First-principles data

| formula | case | method | remark | result |
|---|---|---|---|---|
| single-silanol-terminated (101) surface of α-cristobalite SiO2 with a hydroxyl density of 4.9 nm⁻² | etch step (*CH2)2(*O)SiF + HF(g) → (*CH2)2SiF2 + *OH (HF breaking the Si-O back bond; CH2 in place of two of the site's O neighbours), 1.63 nm² cell | transition-state theory on rev-vdW-DF2//r2SCAN+rVV10 | r2SCAN+rVV10 missed its lab check on barriers | common logarithm of the rate in s⁻¹ per empty site for crossing the barrier from the gas at 1 Torr and 250 °C -8.4; common logarithm of the rate in s⁻¹ per empty site for crossing the barrier from the gas at 1 Torr and 600 °C -4.0; decadic logarithm of the barrier-crossing rate constant in s⁻¹ from the adsorbed state at 25 °C -16.4; decadic logarithm of the barrier-crossing rate constant in s⁻¹ from the adsorbed state at 250 °C -4.2; decadic logarithm of the barrier-crossing rate constant in s⁻¹ from the adsorbed state at 600 °C 2.3 |
| Si(111) covered by 1 ML H (one per top Si atom) | etch step (*Si)2SiF2 + HF(g) → (*Si)SiF3 + *SiH (HF breaking the Si-Si back bond; once the site has reacted with 1 HF), 1.15 nm² cell | transition-state theory on rev-vdW-DF2//r2SCAN+rVV10 | r2SCAN+rVV10 missed its lab check on barriers | log10 of the pseudo-first-order rate constant in s⁻¹ per free site, from the gas at 1 Torr and 25 °C -12.8; log10 of the pseudo-first-order rate constant in s⁻¹ per free site, from the gas at 1 Torr and 250 °C -6.3; log10 of the pseudo-first-order rate constant in s⁻¹ per free site, from the gas at 1 Torr and 600 °C -2.7; common logarithm of the elementary-step rate constant in s⁻¹ at 25 °C, referenced to the adsorbed state -7.2; common logarithm of the elementary-step rate constant in s⁻¹ at 250 °C, referenced to the adsorbed state 0.7 |
| otherwise H-covered Si(001)-2×1 | reaction SiH3Cl(g) → SiH3* + Cl* (dissociative adsorption) at neighbouring atoms of two dimers in one row (bare Ge and bare Ge), 2.36 nm² cell | transition-state theory on RPBE//r2SCAN+rVV10 | r2SCAN+rVV10 missed its lab check on barriers | lg(r/s⁻¹) per free surface site, gas → TS, 1 Torr, 400 °C -0.5; lg(r/s⁻¹) per free surface site, gas → TS, 1 Torr, 600 °C 0.1; lg(r/s⁻¹) per free surface site, gas → TS, 1 Torr, 800 °C 0.5; lg(r/s⁻¹) per free surface site, gas → TS, 1 Torr, 1000 °C 0.9 |
| Ge(111):H | reaction Si2H6(g) + H* → SiH3* + SiH4(g) (exchange with a surface group; the molecule's Si atom gives one of its own H atoms to the leaving group, and takes the surface's) at a surface Ge atom, 1.25 nm² cell | transition-state theory on ωB97M-V//r2SCAN+rVV10 with a CCSD(T) cluster correction | not checked against measurements; a higher saddle may lie on the way | lg(r/s⁻¹) per free surface site, gas → TS, 1 Torr, 300 °C -11.1; lg(r/s⁻¹) per free surface site, gas → TS, 1 Torr, 400 °C -9.0; lg(r/s⁻¹) per free surface site, gas → TS, 1 Torr, 500 °C -7.5; log k (base 10, s⁻¹) referenced to the adsorbed state, T = 300 °C -3.5; log k (base 10, s⁻¹) referenced to the adsorbed state, T = 400 °C -1.2; log k (base 10, s⁻¹) referenced to the adsorbed state, T = 500 °C 0.5 |